According to DFT-r2SCAN, neutral titanium on the nickel site (Ti_Ni) in tetragonal TiNi₂Cu (P4/mmm) (32-site supercell) has an average nearest-neighbor outward relaxation at the defect site of 0.072 Å and a largest displacement magnitude among host-lattice atoms of 0.105 Å.
According to DFT-r2SCAN, a neutral aluminum vacancy (V_Al) (next to 8 Al and 4 Ga) in monoclinic Ga₅Al₇ (C2/m) (36-site supercell) has an average nearest-neighbor outward relaxation at the defect site of -0.207 Å and a largest displacement magnitude among host-lattice atoms of 2.502 Å.
At the DFT-r2SCAN level, a neutral gallium vacancy (V_Ga) (site 2 of 7) in monoclinic Ga₇P₄As₂Sb (Cm) (42-site supercell) shows an average nearest-neighbor outward relaxation at the defect site of -0.053 Å and a largest displacement magnitude among host-lattice atoms of 0.371 Å.
At the DFT-r2SCAN level, a neutral nitrogen vacancy (V_N) in trigonal Ti₆N (P3̄1m) (28-site supercell) shows an average nearest-neighbor outward relaxation at the defect site of 0.022 Å and a largest displacement magnitude among host-lattice atoms of 0.026 Å.
According to DFT-r2SCAN, a neutral ruthenium vacancy (V_Ru) in tetragonal Sc₃RuAg₂ (P4/mmm) (24-site supercell) has an average nearest-neighbor outward relaxation at the defect site of 0.021 Å and a largest displacement magnitude among host-lattice atoms of 0.049 Å.
At the DFT-r2SCAN level, a neutral tantalum vacancy (V_Ta) in cubic TaIrCu₄ (F4̄3m) (24-site supercell) shows an average nearest-neighbor outward relaxation at the defect site of 0.012 Å and a largest displacement magnitude among host-lattice atoms of 0.158 Å.
At the DFT-r2SCAN level, a neutral molybdenum vacancy (V_Mo) (next to 6 Mo and 2 W) in tetragonal WMo₈ (I4/mmm) (27-site supercell) shows an average nearest-neighbor outward relaxation at the defect site of -0.003 Å and a largest displacement magnitude among host-lattice atoms of 0.019 Å.
At the DFT-HSE06 level, a neutral oxygen vacancy (Vac_O) (site 2 of 4) in triclinic VP₂O₇ (P1) (40-site supercell) shows an average nearest-neighbor outward relaxation at the defect site of -0.314 Å and a largest displacement magnitude among host-lattice atoms of 0.616 Å.